Within DFT-PBEsol, Fe2InO4 in R-3m (alternating spin-up and spin-down (10-10) planes) is found to have a net spin moment of 0.00 μB/atom.
Within PW91, L12 Pt3Fe (remark: not the ground state) is found to have a net spin moment of 1.05 μB/atom. As measured, Pt3Fe (disordered, Fm-3m) has a saturation moment per atom of 1 μB (disordered by plastic deformation, 24.9 at.% Fe).
Within PBE+U, Eu2WB2 in P4_2/mnm is found to have a net spin moment of 2.89 μB/atom.
TaVO4 in Cmmm (alternating spin-up and spin-down (001) planes) was studied in DFT-PBE, where its net spin moment equals 0.00 μB/atom.
Within PBE+U, Na2MnTlF7 in Ima2 is found to have a net spin moment of 0.00 μB/atom.
Within PBE+D3(BJ), vanadium dioxide in P-3m1 is found to have a net spin moment of 0.33 μB/atom.
Within DFT-PBEsol, Ni2In in P6_3/mmc (constrained to the Cu2In lattice) is found to have a net spin moment of 0.00 μB/atom.
Within rVV10, VFeP2S6 in C2 (under 4 GPa pressure) is found to have a net spin moment of 0.10 μB/atom.